Calculated properties

## surface-hydroxylated m-HfO2(-111) (2.3 OH_t and 2.3 OH_br per nm²), Cl atom (bonded to Hf of the surface) of reacted PCl3 (split into Cl2P (on Hf and O) and Cl (on Hf)), coverage 0.76 per nm²
PBEsol ΔSCF on r²SCAN+rVV10 geometries results
remark: not checked against measurements; other products may be lower
Cl 2p3/2 core-level shift (CLS) from the line of Cl bound to P in gas-phase PCl3: -3.53 eV

## pristine (101) facet of anatase TiO2, Cl atom (bonded to Mo, and to Ti of the surface; Cl-Mo 2.86 Å, Cl-surface Ti 2.39 Å) of intact adsorbed MoOCl4, coverage 0.86 per nm²
r²SCAN ΔSCF on r²SCAN+rVV10 geometries results
remark: not checked against measurements; partly dissociated, with a bond stretched by over 18%; at best metastable, as a reacted form is lower
Cl 2p3/2 core-level shift (CLS) from the line of Cl bound to Mo in gas-phase MoOCl4: -2.45 eV
initial-state contribution to the Cl 2p3/2 core-level shift relative to Cl bonded to Mo in gas-phase MoOCl4: -1.38 eV
screening contribution to the Cl 2p3/2 binding energy shift with respect to Cl bound to Mo in gaseous MoOCl4: -1.07 eV